DFT results

Cu6ThO8 (copper thorium oxide) (space group Fm-3m) | r²SCAN+U | bulk modulus K: 135 GPa
KAsS2 (space group Cc) | r²SCAN+rVV10 | highest principal lattice thermal conductivity (LTC) at 300 K from an r2SCAN phonon BTE calculation: 1.18 W/m-K
Tl4PbO3 (space group Cm) | hybrid DFT (HSE06) | calculated energy gap: 0.73 eV
KCaVO4 (potassium calcium vanadium oxide) (space group P-1), temperature: 300 | DFT (r2SCAN) | lattice thermal conductivity along [001] at 300 K obtained by solving the BTE with r2SCAN force constants: 0.83 W/m-K
ZnB2Se4 (space group I-42m) | r²SCAN+rVV10 | formation energy: -0.24 eV atom⁻¹
Co5Te8 (space group P-3m1), (10-10) surface | DFT (r2SCAN) | electron work function: 4.78 eV
Be4MoO7 (beryllium molybdenum oxide) (space group P63mc) | DFT (r2SCAN) | formation energy: -2.62 eV atom⁻¹
K2HfReO6 (potassium hafnium rhenium oxide) (space group P-6m2), (11-20)-oriented surface | r²SCAN+rVV10 | electron work function: 4.30 eV
Ta5AlGe2 (space group I4/mcm), wavelength: 1240, thickness: 10 | DFT (r2SCAN) | b* value: 4 | chroma C*: 4 | solar absorption efficiency of a flat surface: 45 % | daylight transmittance at a film thickness of 10 nm: 23 % | spectral bandwidth of optical hyperbolicity: 0.00 eV | reflectance contrast between polarisations at 1240 nm: 4 points
Zn3BeS4 (zinc beryllium sulfide) (space group I-42m) | DFT (r2SCAN) | magnetization M: 0.00 μ_B/atom
ScZr3N4 (scandium zirconium nitride) (space group Pm-3m) | DFT (r2SCAN) | cell volume per atom: 11.9 Å^3/atom
ScNbN (space group P4/mmm) | DFT (PBEsol) | cell volume per atom: 13.6 Å^3/atom
platinum diiodide (space group R-3), temperature: 600, bands: hse06, doping: 21 | Boltzmann transport with scattering in proportion to the density of states (r²SCAN's bands fitted to HSE06's, with spin-orbit coupling) | thermopower at 600 K for electron doping of 10²¹ cm⁻³ in the DOS scattering model: 15 μV/K | thermopower at 600 K for hole doping of 10²¹ cm⁻³ in the DOS scattering model: 181 μV/K
tetragonal scheelite bismuth orthovanadate | DD-RSH-CAM with spin-orbit coupling | calculated energy gap: 3.67 eV
Be2SeS (space group P-4m2) | ensemble Monte Carlo (on r²SCAN's valleys corrected by HSE06) | electron drift velocity at 100 kV/cm: 1.89 10⁷ cm/s
Tl2Pb2VO5 (space group P21/m) | r²SCAN+U (remark: the magnetic order is undecided) | magnetization M: 0.10 μ_B/atom
In2Te (space group P4/nmm), (112) surface | r²SCAN+rVV10 | electron work function: 4.24 eV
Ba3V2S8 (barium vanadium sulfide) (space group R-3m) | HSEsol | formation energy: -1.62 eV atom⁻¹
LiLuMg18Se16S4 (space group P4/m) | r²SCAN with independent particles and G0W0's gap | Abbe number V_d: 24.8 | variation of the optical absorption onset with polarisation: 0.03 eV | IPA optical dielectric constant: 5.20 | maximum theoretical power conversion efficiency (PCE) of a solar absorber layer 500 nm thick: 0.0 % | absorption coefficient at 589 nm: 0.00 per μm
NaAlGeO4 (space group Pnma) | hybrid DFT (HSE06) | calculated energy gap: 5.13 eV
NiSb3 (nickel antimonide) (space group Im-3), spin-orbit: if heavy | Eliashberg theory (on r²SCAN's linear response, with PBEsol's spin-orbit correction) | isotropic Eliashberg T_c: 0.4 K | anisotropic Eliashberg T_c (r2SCAN, with any spin-orbit correction): 0.5 K | λ: 0.44 | ω_log (r2SCAN, with any SOC correction): 12.2 meV | r2SCAN electronic specific heat coefficient γ, including any spin-orbit correction: 8.13 mJ/(mol K²) | London magnetic penetration depth of the defect-free crystal (r2SCAN plus any SOC correction): 65 nm
Nb6PbTe (niobium lead telluride) (space group P4/nmm) | r²SCAN with the coupling to phonons | r2SCAN Sommerfeld coefficient: 23.42 mJ/(mol K²)
V4C7S8 (space group P-3) | DFT (r2SCAN) | formation energy: -0.64 eV atom⁻¹
AlWSi2ON4F (space group R3m) | DFT (r2SCAN) | magnetization M: 0.00 μ_B/atom
BeBON (space group P-6m2) | HSE06 with spin-orbit coupling where it matters, at 300 K | valence-band DOS effective mass m_d* from HSE06: 1.97 m_e
AuO (gold oxide) (space group P21/c) | DFT (r2SCAN) | bulk modulus K: 90 GPa
K2NaTe2I (space group P63/mmc) | r²SCAN+rVV10 | G: 7 GPa | Young's modulus: 17 GPa
Ti3Cr2Ge3 (titanium chromium germanide) (space group P63/mcm) | DFT (PBEsol) | magnetization M: 0.00 μ_B/atom
HfTa2C3 (hafnium tantalum carbide) (space group Immm) | Meep, on r²SCAN | contrast for dense lines and spaces on the mask: 96.2 % | mask's best-focus shift between two pitches: 5.9 nm
half-Heusler zirconium nickel tin, temperature: 300 | Boltzmann equation in the hybrid HSE06 | orientationally averaged κ_ph at T = 300 K from the BTE with HSE06 force constants: 18.15 W/m-K | HSE06-BTE phonon thermal conductivity at 300 K, minimised over all directions: 18.15 W/m-K | highest-to-lowest directional ratio of lattice thermal conductivity κ_l at 300 K obtained by solving the BTE with HSE06: 1.00 | mean relative phonon linewidth at 300 K (BTE, HSE06): 0.50 % | ratio of coherences' conductivity κ_C to total lattice thermal conductivity at 300 K (Boltzmann equation, HSE06): 1.00 % [measured: thermal conductivity 11.4 W/(m K) (half-Heusler, 298 K)]
Cs2Rb2Te3S3(11-2) surface (space group P1) | r²SCAN+rVV10 (remark: perhaps lowered by a distortion) | surface energy: 0.31 J/m2
Cu2HgSiSe4 (space group Pmn21) | hybrid DFT (HSE06) | min[E_CB2(k) − E_CB1(k)] for k near the CBM (HSE06, up to 5 eV): 0.63 eV